Simulation summary

With PET-OMAD-S (machine-learned potential), we obtain for Pb4Sn2S3Te3 (space group P3m1) a shear modulus (Hill average) of 22.49 GPa, a Young's modulus (Hill average) of 58.24 GPa, an elastic constant C11 of 76.12 GPa, an elastic constant C12 of 24.80 GPa, an elastic constant C13 of 40.68 GPa and an elastic constant C33 of 61.45 GPa.

With MACE-MPA-0 (machine-learned potential), we obtain for cubic In₅BeO₈ (space group #216) a shear modulus (Hill average) of 45.72 GPa, a Young's modulus (Hill average) of 121.2 GPa, an elastic constant C11 of 176.1 GPa, an elastic constant C12 of 85.18 GPa, an elastic constant C44 of 45.89 GPa and a Poisson's ratio (Hill average) of 0.325.

With rVV10, we obtain for monoclinic TaBiS₄ (space group #10) a shear modulus (Hill average) of 23.77 GPa, a Young's modulus (Hill average) of 58.72 GPa and a Poisson's ratio (Hill average) of 0.235.

With PET-OMAD-S (machine-learned potential), we obtain for ZnGa3AsTe4 (space group P1) a shear modulus (Hill average) of 23.70 GPa, a Young's modulus (Hill average) of 58.58 GPa, a Poisson's ratio (Hill average) of 0.236, a longitudinal speed of sound in a polycrystal of 3.475 km/s, a transverse speed of sound in a polycrystal of 2.043 km/s and an elastic Debye temperature of 222.2 K.

With LDA, we obtain for cubic IrMnTiGe (space group #216) a shear modulus (Hill average) of 109.0 GPa, a Young's modulus (Hill average) of 286.8 GPa, an elastic constant C11 of 414.8 GPa, an elastic constant C12 of 182.3 GPa, an elastic constant C44 of 104.3 GPa and a Poisson's ratio (Hill average) of 0.316.

With PET-OMat-S (machine-learned potential), we obtain for PbMn2F6 (space group P-31m) a shear modulus (Hill average) of 21.68 GPa, a Young's modulus (Hill average) of 57.96 GPa, an elastic constant C11 of 94.72 GPa, an elastic constant C12 of 51.94 GPa, an elastic constant C13 of 48.05 GPa and an elastic constant C33 of 62.70 GPa.

Calculations on chalcopyrite GaAgTe₂ with PET-MAD-S 1.6 (machine-learned potential) yield a shear modulus (Hill average) of 16.72 GPa, a Young's modulus (Hill average) of 44.66 GPa, an elastic constant C11 of 61.09 GPa, an elastic constant C12 of 40.53 GPa, an elastic constant C13 of 37.85 GPa and an elastic constant C33 of 54.68 GPa.

Calculations on YSc4GaN6 (space group P3m1) with MACE-MPA-0 (machine-learned potential) yield a shear modulus (Hill average) of 120.9 GPa, a Young's modulus (Hill average) of 297.2 GPa, an elastic constant C11 of 359.4 GPa, an elastic constant C12 of 103.8 GPa, an elastic constant C13 of 82.64 GPa and an elastic constant C33 of 390.6 GPa.

Calculations on rhombohedral Ni₃Te₄ (space group #166) with MACE-MPA-0 (machine-learned potential) yield a shear modulus (Hill average) of 18.15 GPa, a Young's modulus (Hill average) of 49.11 GPa, a Poisson's ratio (Hill average) of 0.353, a longitudinal speed of sound in a polycrystal of 3.221 km/s, a transverse speed of sound in a polycrystal of 1.535 km/s and an elastic Debye temperature of 185.9 K.

Calculations on monoclinic C₃H₉IPb (space group #11) with rVV10 yield a shear modulus (Hill average) of 4.69 GPa, a Young's modulus (Hill average) of 12.14 GPa and a Poisson's ratio (Hill average) of 0.295.

With PET-OMat-S (machine-learned potential), we obtain for tetragonal Cr₃Ta₅ (space group #123) a shear modulus (Hill average) of 57.64 GPa, a Young's modulus (Hill average) of 158.2 GPa, an elastic constant C11 of 328.4 GPa, an elastic constant C12 of 147.0 GPa, an elastic constant C13 of 146.2 GPa and an elastic constant C33 of 323.4 GPa.

Calculations on CuAgCdPbSe2Te2 (space group P1) with PET-MAD-S 1.6 (machine-learned potential) yield a shear modulus (Hill average) of 12.62 GPa, a Young's modulus (Hill average) of 34.58 GPa, a Poisson's ratio (Hill average) of 0.370, a longitudinal speed of sound in a polycrystal of 3.123 km/s, a transverse speed of sound in a polycrystal of 1.418 km/s and an elastic Debye temperature of 153.3 K.